DFT results

Ba2PbSnSe3S in No. 6, [001] axis strained uniaxially by -1%; DFT (PBEsol); calculated band gap: 1.2 eV
ZrPtPdZn in I-4m2; DFT (LDA); calculated band gap: 0.0 eV
InGaO3 in No. 36; HSE06+D3(BJ); calculated band gap: 3.4 eV; vs expt.: InGaO3 (β-Ga2O3 type, C2/m): band gap 3.3 eV (approximate)
SrTa2Si2C in P4/mmm, on the lattice of SrMo2Si2C; DFT (r2SCAN); calculated band gap: 0.0 eV
Al3PAs2 in No. 119, -2% isotropic strain within the (001) plane; hybrid DFT (HSE06); calculated band gap: 2.0 eV
MgTl2SiTe4 in No. 121, [100] axis strained uniaxially by +1.5%; DD-r²SCANH; calculated band gap: 1.5 eV
inverse perovskite Ti3InN, [001] axis strained uniaxially by +4.5%; DFT (r2SCAN); calculated band gap: 0.0 eV
Mg2CdZn2Se5 in R3m; MN12-L; calculated band gap: 1.5 eV